{"compound": "a-SiO2 (4.1 OH/nm²)", "system": "reaction OH* + OctSH → C8H17S* + H2O (OctSH = 1-octanethiol), 2.90 nm² cell, gas at 10 Pa", "method": "transition-state theory on r2SCAN+rVV10", "remark": "this method missed its lab check on sticking probabilities; one patch of a glass that a learned potential made; the slab has a lower form", "Arrhenius activation energy at 250 °C, relative to the adsorbed state [eV]": 1.68, "log10 of the forward prefactor in s⁻¹ at 250 °C, with the adsorbed state as the initial state": 11.1, "log10 k_fwd (k_fwd in s⁻¹, adsorbed reactant) at 250 °C": -5.1, "log10 of the reverse rate constant in s⁻¹ at 250 °C": -0.3, "log10 of the probability of reaction per gas-surface collision at 250 °C": -14.6}
{"compound": "clean (0001) facet of Ru", "system": "reaction Hf(MeCp)2Me(OMe) → C14H19HfO* + H* (by C-H scission; Hf(MeCp)2Me(OMe) = methoxo(methyl)bis(methylcyclopentadienyl)hafnium) at a full inhibitor layer of butanethiol (bound by BuSH → C4H9S* + ½ H2; 5.7 per nm²), less one molecule per cell,, 1.57 nm² cell, gas at 10 Pa", "method": "transition-state theory on r2SCAN+rVV10", "remark": "not checked against measurements; an unconfirmed saddle; with estimated vibrations", "Arrhenius activation energy at 250 °C, relative to the adsorbed state [eV]": 1.73, "log10 of the forward prefactor in s⁻¹ at 250 °C, with the adsorbed state as the initial state": 10.5, "log10 k_fwd (k_fwd in s⁻¹, adsorbed reactant) at 250 °C": -6.1, "log10 of the reverse rate constant in s⁻¹ at 250 °C": 7.8, "log10 of the probability of reaction per gas-surface collision at 250 °C": -18.5}
{"compound": "NH2/NH-terminated amorphous Si3N4 (4.3 NH2/nm², 4.3 NH/nm²)", "system": "reaction N-H* + Hf(MeCp)2Me(OMe) → N-Hf(MeCp)2(OMe)* + CH4 (Hf(MeCp)2Me(OMe) = methoxo(methyl)bis(methylcyclopentadienyl)hafnium) at a full inhibitor layer of acetic acid (bound by AcOH + NH2* → C2H3O2* + NH3; 4.3 per nm²), less one molecule per cell,, 1.16 nm² cell, gas at 10 Pa", "method": "transition-state theory on optB88-vdW//r2SCAN+rVV10", "remark": "not checked against measurements; a spectator ligand has slipped on or left its metal; its edge-sharing tetrahedra may be unusually reactive; one patch of a glass that a learned potential made; the slab has a lower form; with estimated vibrations", "Arrhenius activation energy at 250 °C, relative to the adsorbed state [eV]": 2.07, "log10 k_fwd (k_fwd in s⁻¹, adsorbed reactant) at 250 °C": -9.7, "log10 of the reverse rate constant in s⁻¹ at 250 °C": -7.4, "log10 of the probability of reaction per gas-surface collision at 250 °C": -16.7}
{"compound": "bare amorphous Al2O3", "system": "reaction [C4H12NSi]* + Hf(NMe2)4 → NMe2* + [C4H12NSi]Hf(NMe2)3* (Hf(NMe2)4 = tetrakis(dimethylamido)hafnium) at a full inhibitor layer of (dimethylamino)trimethylsilane (bound by SiMe3(NMe2) → SiC4H12N* + CH3*; 0.9 per nm²), 1.11 nm² cell, gas at 10 Pa", "method": "transition-state theory on HSE06-D3(BJ)//r2SCAN+rVV10", "remark": "not checked against measurements; a higher saddle may lie on the way; an unconfirmed saddle; one patch of a glass that a learned potential made; with estimated vibrations", "Arrhenius activation energy at 250 °C, relative to the adsorbed state [eV]": 1.24, "log10 k_fwd (k_fwd in s⁻¹, adsorbed reactant) at 250 °C": -1.2, "log10 of the reverse rate constant in s⁻¹ at 250 °C": 3.9, "log10 of the site-normalized forward reaction rate in s⁻¹ at 250 °C, treating the reaction as irreversible": -4.7}
{"compound": "amorphous HfO2 with 6.7 OH per nm²", "system": "reaction O-H* + Hf(NMe2)4 → O-Hf(NMe2)3* + HNMe2 (Hf(NMe2)4 = tetrakis(dimethylamido)hafnium) at a full inhibitor layer of pyrrole (bound by pyrrole + OH* → C4H4N* + H2O; 3.3 per nm²), less one molecule per cell,, 1.19 nm² cell, gas at 10 Pa", "method": "transition-state theory on HSE06-D3(BJ)//r2SCAN+rVV10", "remark": "not checked against measurements; from a constrained structure, not a true saddle; one patch of a glass that a learned potential made; the top may be a constrained point on the way into the layer; with estimated vibrations", "Arrhenius activation energy at 250 °C, relative to the adsorbed state [eV]": 0.41, "log10 k_fwd (k_fwd in s⁻¹, adsorbed reactant) at 250 °C": 3.6, "log10 of the reverse rate constant in s⁻¹ at 250 °C": -0.4, "log10 of the probability of reaction per gas-surface collision at 250 °C": -3.0}
{"compound": "bare W(110)", "system": "reaction Ru(tmm)(CO)3 → Ru(tmm)(CO)2* + CO* (Ru(tmm)(CO)3 = tricarbonyl(trimethylenemethane)ruthenium) at a full inhibitor layer of butanethiol (bound by BuSH → C4H9* + S* + ½ H2; 2.7 per nm²), 1.48 nm² cell, gas at 10 Pa", "method": "transition-state theory on rev-vdW-DF2//r2SCAN+rVV10", "remark": "not checked against measurements; the inhibitors move aside, over an unknown barrier; with estimated vibrations", "Arrhenius activation energy at 250 °C, relative to the adsorbed state [eV]": 0.52, "log10 k_fwd (k_fwd in s⁻¹, adsorbed reactant) at 250 °C": 5.4, "log10 of the reverse rate constant in s⁻¹ at 250 °C": 3.6, "log10 of the site-normalized forward reaction rate in s⁻¹ at 250 °C, treating the reaction as irreversible": -4.2}